| Formula | Space group | Functional | Lowest zone-centre optic mode frequency (negative when imaginary) [cm-1] |
|---|---|---|---|
| In₃BN₄ | P3m1, trigonal | SevenNet-l3i5 (machine-learned potential) | -355.1 |
| In₈TeSSe₆ | R3m, rhombohedral | PET-OMat-S+D3(BJ) (machine-learned potential) | 38.81 |